Calculated properties

1. SrPbZrTiO6 (P4mm, no. 99), -1.5% uniaxial strain along [001]: GGA-PBEsol mean strain normal to the load axis 0.432 %